First-principles data

With DFT-r2SCAN, we obtain for a (112) slab of triclinic La$_5$MgRe$_3$O$_{16}$ in P-1 (terminated by 2 O, with O beneath, from the bulk band edges) an electron affinity χ of 3.6 eV.

Calculations on a (110) slab of tetragonal Ag$_2$GaBSe$_4$ in I-4 (Se-terminated, with AgGa beneath, from the bulk band edges) with DFT-HSE06 yield an electron affinity χ of 4.0 eV.

With DFT-HSE06, we obtain for a (001) slab of orthorhombic KY$_2$CuS$_4$ in Cmcm (S-terminated, with Y beneath, from the bulk band edges) an electron affinity χ of 3.7 eV.

Calculations on a (01-12) slab of dolomite (CaMg(CO$_3$)$_2$) (C-terminated, with O beneath, from the bulk band edges) with DFT-HSE06 yield an electron affinity χ of 1.6 eV.

Calculations on a (001) slab of orthorhombic Ca$_5$Se$_4$S in Immm (terminated by a half layer of CaSe, with CaSe and CaS beneath, from the bulk band edges) with DFT-HSE06 yield an electron affinity χ of 2.3 eV.

With DFT-HSE06, we obtain for a (010) slab of monoclinic MnSiO$_3$ in C2/c (MnO$_2$-terminated, with Mn beneath, from the bulk band edges) an electron affinity χ of 2.3 eV.

With DFT-HSE06, we obtain for a (10-11) slab of rhombohedral Ge$_2$TeSe in R-3m (terminated by a half layer of Se, with Ge beneath, from the bulk band edges) an electron affinity χ of 4.0 eV.

Calculations on the (10-12) surface of CaZrTeO6 in P-31c (ending in O over O, O and O, from the bulk band edges) with DFT-HSE06 yield an electron affinity χ of 3.5 eV.

With r2SCAN+U, we obtain for the (001) surface of NaMn2H2Si3BO11 in P-1 (ending in H (out of NaH) over O, B, O, HO, O, O, Na (out of NaH), Si, Si and O, from the bulk band edges) an electron affinity χ of 3.0 eV.

With DFT-HSE06, we obtain for a (112) slab of tetragonal CsSbClF$_3$ in I-42m (terminated by a half layer of Cl, with 2 Cs beneath, from the bulk band edges) an electron affinity χ of 1.7 eV.

With DFT-HSE06, we obtain for a (100) slab of monoclinic MnOF in C2/m (F-terminated, with Mn$_2$O$_2$ beneath, from the bulk band edges) an electron affinity χ of 5.4 eV.

With DFT-HSE06, we obtain for a (111) slab of orthorhombic Ca$_2$HfO$_4$ in Pbam (terminated by 2 O, with CaO beneath, from the bulk band edges) an electron affinity χ of 0.5 eV.

With DFT-HSE06, we obtain for a (10-1) slab of monoclinic Ca$_2$GaRuO$_6$ in P2$_1$/c (terminated by a half layer of O, with a half layer of O and O beneath, from the bulk band edges) an electron affinity χ of 4.8 eV.

Calculations on a (01-12) slab of skutterudite Co$_2$Ge$_3$S$_3$ (terminated by a half layer of S, with Ge$_2$S$_2$ beneath, from the bulk band edges) with DFT-r2SCAN yield an electron affinity χ of 4.1 eV.

Calculations on a (101) slab of melilite-type Dy$_2$Be$_2$GeO$_7$ (Dy-terminated, with O beneath, from the bulk band edges) with DFT-r2SCAN (remark: 4f levels left out) yield an electron affinity χ of 1.5 eV.

Calculations on a (111) slab of orthorhombic Ba$_4$InIrO$_8$ in Cmmm (O-terminated, with 2 Ba beneath, from the bulk band edges) with DFT-HSE06 yield an electron affinity χ of 1.9 eV.

With DFT-r2SCAN, we obtain for the (102) surface of Cu2ZnGeSe4 in I-4 (ending in Cu2ZnGeSe4 over Cu2ZnGeSe4, from the bulk band edges) an electron affinity χ of 5.0 eV.

With DFT-HSE06, we obtain for the (001) surface of SrGe(PO4)2 in C2/m (ending in half a plane of Sr over O, from the bulk band edges) an electron affinity χ of -1.2 eV.

Calculations on a (010) slab of orthorhombic GeB$_3$ in Imma (terminated by a half layer of Ge, with Ge beneath, from the bulk band edges) with DFT-HSE06 yield an electron affinity χ of 3.4 eV.

With DFT-r2SCAN, we obtain for the (112) surface of orthorhombic-I ZrO2 in Pbca (ending in O over 2 O, from the bulk band edges) an electron affinity χ of 3.0 eV. Experimentally, ZrO2 (phase not stated) has an electron affinity of 2.5 eV.

With r2SCAN+U, we obtain for a (001) slab of monoclinic Sr$_3$CoRuO$_6$ in C2/c (O-terminated, with SrCo beneath, from the bulk band edges) an electron affinity χ of 2.5 eV.

With r2SCAN+rVV10, we obtain for a (001) slab of triclinic AgTa$_2$F$_{12}$ in P-1 (F-terminated, with F and TaF beneath, from the bulk band edges) an electron affinity χ of 8.1 eV.

Calculations on a (001) slab of tetragonal Cd$_2$SnSiAs$_4$ in I-4 (terminated by a half layer of As, with CdSi beneath, from the bulk band edges) with r2SCAN+rVV10 yield an electron affinity χ of 4.8 eV.

Calculations on a (01-11) slab of trigonal Ba$_6$PtRu$_2$O$_{12}$Cl$_2$ in P-3m1 (O-terminated, with Ba and BaO$_2$Cl beneath, from the bulk band edges) with DFT-r2SCAN yield an electron affinity χ of 2.4 eV.